1. LaPtNi3Pd in Imma: r2SCAN meta-GGA ΘD (elastic) 320.5 K
2. V3Lu2O8 in C2/m, No. 12: SevenNet-0 (machine-learned potential) ΘD (elastic) 387.4 K